DFT results

metal-insulator-metal stack (amorphous Al2O3, W(110) electrodes, O excess of 6.2 atoms/nm²), W atom (bonded to 1 O at 2.24 Å and 10 W at 2.65 to 3.28 Å; bonded to the added W; in the electrode's outer plane) at W on Al's site (2.4 Å into the amorphous Al2O3 from the electrode's outer plane) in a stack
functional: PBEsol ΔSCF on r2SCAN geometries
remark: atoms' shifts narrowly missed their lab check; one small model of the interface; the stack has a lower, rebuilt form; includes a wider rearrangement of the stack
W 4f7/2 BE (vs. EF, calibrated to one measured line): 31.21 eV
ΔBE of W 4f (reference: mean line inside the electrode, defect absent): 0.05 eV
initial-state contribution to the W 4f core-level shift relative to the mean line position inside the electrode without the defect: 0.16 eV
final-state shift ΔE_final(W 4f) from the defect-free electrode-interior average: -0.11 eV

clean (110) surface of tungsten, surface W atom (bonded to 10 W, and to N and Ta of the adsorbate; 0.2 Å above the adsorbate-free surface's top heavy atom; one of 2 alike) beside intact adsorbed Ta(NMe2)5, coverage 0.88 × 10¹⁴ cm⁻²
functional: PBEsol ΔSCF on r2SCAN+rVV10 geometries
remark: its lab check passed, but had no case like this; partly dissociated, with a bond stretched by over 18%; at best metastable, as a reacted form is lower
W 4f7/2 binding energy (referenced to the Fermi level, calibrated to one measured line): 31.28 eV
W 4f7/2 core-level shift with respect to the substrate line: -0.11 eV

bare (100)-oriented germanium surface with asymmetric dimers in a primitive (2×2) pattern, W atom (bonded to 6 F, and to Ge of the surface) of intact adsorbed WF6, coverage 0.78 × 10¹⁴ cm⁻²
functional: PBEsol ΔSCF on r2SCAN+rVV10 geometries
remark: its lab check passed, but had no case like this; partly dissociated, with a bond stretched by over 18%; its calibration, in a metal, may not carry over; less sure, as electrons probably drifted into a level that the hole pulls down; less sure for a transition metal in a compound
W 4f7/2 core ionization energy (relative to the vacuum level of the surface with no adsorbate, calibrated using one experimental peak): 40.24 eV